rVV10 gives a neutral Cu interstitial in ordered In0.75Ga0.25Te0.5Se0.5 (Pm) (32-atom cell, from the pure elements) (remark: doubtful) a formation energy E_f of 1.09 eV.

PET-OMAD-S (machine-learned potential) predicts that a neutral Ga vacancy defect in Ba2Mg6Ga3 (P31m) (33-atom cell, from the pure elements) has a formation energy E_f of 0.88 eV.

TPSS predicts that a neutral Si vacancy defect (4-fold site) in ordered Hf0.5Ti0.5NiSi (R3m) (24-atom cell, from the pure elements) (remark: doubtful: it includes the strain energy of another functional's geometry) has a formation energy E_f of 4.58 eV.

PET-OMAD-S (machine-learned potential) gives a neutral Rh vacancy defect (next to 4 Mg, 6 Rh and 4 Ti) in MgTi2Rh3 (P4/mmm) (24-atom cell, from the pure elements) a formation energy E_f of 2.22 eV.

HSE06 predicts that a neutral Zr vacancy defect (site 1 of 2) in ordered ZrW0.5Mo0.5C2 (P2/m) (32-atom cell, from the pure elements) (remark: doubtful: it includes the strain energy of another functional's geometry) has a formation energy E_f of 5.74 eV.

PBEsol predicts that a neutral Si antisite on the W site in ordered W0.5Mo0.5Si0.5Ge1.5 (Amm2) (36-atom cell, from the pure elements) has a formation energy E_f of 3.72 eV.

rev-vdW-DF2 predicts that a neutral Zn vacancy (site 2 of 3) in Sr2Au3Zn4Sn (P-4m2) (30-atom cell, from the pure elements) (remark: doubtful: it includes the strain energy of another functional's geometry) has a formation energy E_f of 0.87 eV.

PBEsol predicts that a neutral O vacancy defect in Sr6Sn2O (P21/c) (36-atom cell, from the pure elements) (remark: doubtful) has a formation energy E_f of 6.09 eV.

HSE06 predicts that a neutral Hf antisite on the Rh site (site 1 of 2) in HfNbRh6 (P4/mmm) (32-atom cell, from the pure elements) (remark: doubtful: it includes the strain energy of another functional's geometry) has a formation energy E_f of 0.33 eV.

PBEsol gives a neutral Al vacancy defect in Hf6RuAl2 (P-62m) (27-atom cell, from the pure elements) a formation energy E_f of 3.03 eV.

OFR2 gives a neutral Ti antisite on the Zr site in ZrTi2GeO8 (C222) (72-atom cell, from the pure elements) (remark: doubtful: it includes the strain energy of another functional's geometry) a formation energy E_f of 0.61 eV.

vdW-DF-C09 gives a neutral Ga antisite on the As site in Ga4NP2As (P3m1) (32-atom cell, from the pure elements) (remark: doubtful: it includes the strain energy of another functional's geometry) a formation energy E_f of 1.21 eV.

r2SCAN predicts that a neutral Mg interstitial in MgLa2Au3Ga4 (P-4m2) (30-atom cell, from the pure elements) has a formation energy E_f of 2.03 eV.

MACE-MPA-0 (machine-learned potential) predicts that a neutral Te antisite on the Se site (site 3 of 3) in Pb7S3Se3Te (P1) (28-atom cell, from the pure elements) has a formation energy E_f of 0.48 eV.

MACE-MPA-0 (machine-learned potential) predicts that a neutral Al antisite on the Mg site (site 3 of 3) in Mg5In6Al (Immm) (36-atom cell, from the pure elements) has a formation energy E_f of 0.51 eV.

PET-MAD-S 1.6 (machine-learned potential) gives a neutral Ba vacancy defect in BaMg3Ga2 (P-1) (36-atom cell, from the pure elements) a formation energy E_f of 3.19 eV.